DFT results

wurtzite-stannite Cu2MnGeS4 by r²SCAN => magnetic moment per atom 0.00 Bohr magnetons per atom
BaSb2S4 (P21/c) by r2SCAN+rVV10 => 46 component of the elastic stiffness tensor in Voigt notation -0.8 GPa
Na2La2PaSe6 (C2/m) by r2SCAN+rVV10 => spacing between the uppermost valence band and the next one of like spin 1.70 eV, energy distance to the opposite-spin VBM 1.72 eV
Fe10O9F11 (Pm) by r2SCAN+U => mean Fe Bader volume 7.9 Å^3, mean O Bader volume 13.2 Å^3, mean F Bader volume 12.3 Å^3
Ba8Bi5F (I-4) by r2SCAN+rVV10 => ΔE_hull 99 meV atom⁻¹, cohesive energy (E_coh) 3.67 eV per atom, mass per unit volume 6.24 g/cm³, heat of formation with spin-orbit effects included -1.412 eV per atom
Rb4AcU3Te8 (R-3m) by r2SCAN+rVV10 => mean atomic volume 40.1 Å³/atom
CaAg3Au2 (C2/m) by r²SCAN => heat of formation -0.32 eV per atom
Li7Nb12O24 (P-1) by r²SCAN => 24 component of the elastic stiffness tensor in Voigt notation 0.2 GPa, 25 component of the elastic stiffness tensor in Voigt notation 0.4 GPa, 26 component of the elastic stiffness tensor in Voigt notation 0.0 GPa, 34 component of the elastic stiffness tensor in Voigt notation 0.1 GPa, 35 component of the elastic stiffness tensor in Voigt notation -1.6 GPa, 36 component of the elastic stiffness tensor in Voigt notation 0.0 GPa